Calculated properties

Within rev-vdW-DF2, the conversion of adsorbed CH2CH(CH2)O and adsorbed oxygen into adsorbed CH2CH(CH)O and adsorbed OH on Rh(100) (remark: not checked against measurements) is found to have a reaction energy at infinite separation of the adsorbed species of 0.09 eV.

An O atom (bonded to 1 Ga and 2 Zn at 1.86 to 2.00 Å) in amorphous Ga-Zn oxide (Ga:Zn = 2:1) (defect-free, quenched sample 7) was studied in r2SCAN with semicore states (remark: such values missed their lab check; a learned potential made the glass), where its ¹⁷O quadrupole coupling C_Q (eQV_zz/h) equals -3.41 MHz.

Within optB88-vdW//rev-vdW-DF2, the reaction WO2Cl2* → WOCl2* + O* on Si-terminated tetragonal WSi2(112) precovered with 12.1 O per nm² (1.24 nm² cell) (remark: the same calculation in rev-vdW-DF2 missed its lab check on clean surfaces' barriers; the barrier may be far too high, as the path may not begin at the reactant's lowest pose; the surface itself rearranges; the layer rearranges into a higher form than its reference, and a lower one may exist; may include a further rebuilding of the surface; only an estimate, as no saddle converged) is found to have a TS energy vs. gas-phase reactant of -0.98 eV and a transition-state destabilization relative to the clean surface, both energies referenced to the gas (positive = less stable) of 0.96 eV.

EtCOOH adsorbed on Si(111), with one H on each top Si atom (coverage 0.87 per nm², intact) was studied in ωB97M-V//r2SCAN+rVV10 (remark: not checked against measurements), where its E_ads (negative for stable adsorption) equals -0.31 eV.

B3-type AlN with cation-site occupancies of 12.5% Be and 12.5% Ge (zero stress, one Al36Be6Ge6N48 special quasirandom structure (SQS)) was studied in r2SCAN+rVV10, where its effective coordination number of aluminum equals 4.0, its mean bond distance of Al to its bonded neighbours equals 1.882 Å, its effective coordination number of germanium equals 4.0, its mean bond distance of Ge to its bonded neighbours equals 1.868 Å, its effective coordination number of beryllium equals 3.9 and its mean bond distance of Be to its bonded neighbours equals 1.813 Å.

Within rev-vdW-DF2, Al(CH3)2Br adsorbed on Al-terminated D023-ZrAl3(110) (remark: this method missed its lab check; some starts fell apart, so it may be short-lived) is found to have an adsorption energy (negative values indicate binding) of -1.52 eV and an energy of formation from Al(s), HBr(g), CH4(g) and H2(g) of -1.37 eV.

the protonolysis reaction Si(OCH3)3(OH)(g) + H2O(g) → Si(OCH3)2(OH)2(g) + CH3OH(g) was studied in PBE0-D3(BJ)//ωB97X-D3(BJ) (remark: the same calculation in ωB97M-V missed its lab check on activation energies), where its H(TS) − H(separated reactants) at 298 K on the singlet (S = 0) surface equals 75.4 kJ/mol.

The reaction O-WF5* + AlMe3 → O-WMeF4* + AlMe2F (ligand swap with a co-reactant; following O-H* + WF6 → O-WF5* + HF; the grafted W is bonded to one O of the surface) on α-cristobalite SiO2(101) with 4.9 single silanols per nm² (1.63 nm² cell) was studied in r2SCAN+rVV10 (remark: not checked against measurements), where its reactant adsorption energy (negative if bound) equals -1.10 eV, its reaction energy from separated reactants to separated products equals -0.36 eV, its reaction energy from separated reactants to adsorbed products, before desorption equals -0.70 eV and its E_des (product) equals 0.34 eV.